Calculated properties

| Formula | Symmetry | System | Method | Remark | Result |
|---|---|---|---|---|---|
| hydroxylated monoclinic ZrO2(-111), with 4.5 bridging OH per nm² | - | reaction Ru(tmm)(CO)3 → Ru(tmm)(CO)2* + CO (Ru(tmm)(CO)3 = tricarbonyl(trimethylenemethane)ruthenium) at a full inhibitor layer of (dimethylamino)trimethylsilane (bound by SiMe3(NMe2) + H* → SiC3H9* + C2H7N; 3.0 per nm²), less one molecule per cell,, 1.33 nm² cell, gas at 10 Pa | transition-state theory on rev-vdW-DF2//r²SCAN+rVV10 | not checked against measurements; an unconfirmed saddle; with estimated vibrations | Arrhenius activation energy Ea with the adsorbed state as initial state, T = 250 °C 2.04 eV; common logarithm of the forward reaction rate coefficient (per second, from the adsorbed state) at 250 °C -6.9; log10 kr (reverse reaction, kr in s⁻¹) at 250 °C 10.4; log10 of the reactive uptake coefficient at 250 °C -18.1 |
| bare W(110) surface | - | reaction C3H7Si* → C3H7* + Si* at a full inhibitor layer of trichloro(propyl)silane (bound by Si(nPr)Cl3 → SiC3H7* + 3 Cl*; 1.3 per nm²), simulation cell cross-section 1.48 nm² | transition-state theory on optB88-vdW//r²SCAN+rVV10 | r2SCAN+rVV10 missed its lab check on layers' densities and losses | Arrhenius activation energy in the forward direction at 250 °C 1.49 eV; base-10 logarithm of the forward rate constant in s⁻¹ at 250 °C -1.0; log10(forward TOF / s⁻¹) at 250 °C, without the back reaction -1.0 |
| Ru1 Ta1 | P4/mmm | crystal structure from r2SCAN | DFT (r2SCAN) | the lattice has imaginary phonons at 295 K in one or more functionals | vF (Fermi-surface average) 5.97 ×10⁵ m/s |
| the gas-phase reaction Hf(CH3O)3Cp + B(OH)(OSiH3)2 → Hf(OB(OSiH3)2)(CH3O)2Cp + CH3OH | - | second reactant: a molecular model of boron's hydroxyl; surface modeled: silica | PW6B95-D3(BJ)//ωB97X-D3(BJ) | not checked against measurements | enthalpy of reaction at 298 K -17.1 kJ mol⁻¹ |